1. InGa2As2Sb [Cm]: HSE12 theoretical VBM–CBM gap 0.84 eV
2. Zn₂CdMg₂S₅ [I-4m2]: r2SCAN+D4 theoretical VBM–CBM gap 2.81 eV
3. RuAsSe [P2₁/c]: CAM-B3LYP theoretical VBM–CBM gap 3.83 eV
4. perovskite KZnF3 [Pm-3m], at 5 GPa: DFT-HSE06 theoretical VBM–CBM gap 6.47 eV
5. Sn₂Ca₆O [Fm-3m]: r2SCANh theoretical VBM–CBM gap 0.86 eV
6. Ti₃HfC₂N₂ [I4/mmm]: DFT-HSE06 theoretical VBM–CBM gap 0.00 eV
7. TaLiSe₃ [R3c]: DFT-HSE06 theoretical VBM–CBM gap 1.35 eV
8. Cu2In2S3Te [C2]: DFT-r2SCAN theoretical VBM–CBM gap 0.34 eV
9. IrCoNb₂Zr₂Si₄ [C222]: BLYP theoretical VBM–CBM gap 0.00 eV
10. Li₂GeMoN₄ [I-4]: DD-r2SCANH theoretical VBM–CBM gap 3.28 eV
11. ZnMg₃O₄ [C2/m]: HSEsol theoretical VBM–CBM gap 5.04 eV
12. GaAl2Sb3 [P3m1]: GLLB-SC theoretical VBM–CBM gap 0.95 eV
13. Ti₂Sr₂Ba₂Se₅S₃ [P1]: DFT-r2SCAN theoretical VBM–CBM gap 2.30 eV
14. CdAlSiN3 [P21], +1.5% biaxial strain in the (100) plane: DFT-HSE06 theoretical VBM–CBM gap 3.21 eV
15. ZnAu₂LaSi [I-4m2], lattice parameters set to LaAu₂ZnAl values: PBEsol+D3 theoretical VBM–CBM gap 0.00 eV
16. HfSnO4 [P21/m]: DFT-HSE06 theoretical VBM–CBM gap 4.40 eV